Simulation summary

Crystal, Case, Method, Remark, Result
CO adsorbed on bare α-Al2O3(0001), "coverage 0.73 per nm², intact", rev-vdW-DF2//r2SCAN+rVV10, -, adsorption energy (negative if bound) -0.68 eV
"SiCl₂/hydroxylated m-ZrO₂(1̄11), bridging OH density 4.5 nm⁻²", "coverage 0.75 per nm², intact", rev-vdW-DF2//r2SCAN+rVV10, not checked against measurements; a bond of the surface opens, adsorption energy (negative if bound) -2.14 eV
trimethylindium adsorbed on clean GaN(101̄0), "coverage 1.01 per nm², intact", HSE06-D3//r2SCAN+rVV10, "not checked against measurements; at best metastable, as a reacted form is lower in r2SCAN+rVV10", adsorption energy (negative if bound) -1.92 eV
NH₃ on the fully Si–H terminated 4H-SiC(0001) surface, "coverage 1.02 per nm², intact", CCSD(T)-corrected RPA+rSE//r2SCAN+rVV10, not checked against measurements, adsorption energy (negative if bound) -0.09 eV
SiHF₃ surface species on a NiSi₂(111) slab with silicon termination, -, optB88-vdW//rev-vdW-DF2, the same calculation in rev-vdW-DF2 missed its lab check, "adsorption energy (negative if bound) -0.27 eV; formation energy (against HF(g), SiH4(g) and H2(g)) -4.33 eV"
"atomic H adsorbed on Ir(111), with a quarter layer of O in fcc hollows (2×2)", coverage 0.98 per nm², rev-vdW-DF2, not checked against measurements, adsorption energy (negative if bound) -2.92 eV; adsorption energy (against half a free H2 molecule) -0.49 eV
RuCpEt(CO)2 adsorbed on amorphous Si3N4 with 4.3 NH2 and 4.3 NH per nm², "coverage 0.86 per nm², intact", HSE06-D3//r2SCAN+rVV10, "not checked against measurements; one small patch, and a learned potential made the glass; the surface is metastable, as it has a lower form; at best metastable, as a reacted form is lower in r2SCAN+rVV10", adsorption energy (negative if bound) -0.91 eV
Si(CH₃)₃(OC(CH₃)(CHC(CH₃)(O))) on Ru(0001), -, rev-vdW-DF2, this method missed its lab check, "adsorption energy (negative if bound) -2.55 eV; formation energy (against CH4(g), H2O(g), SiH4(g) and H2(g)) 3.16 eV"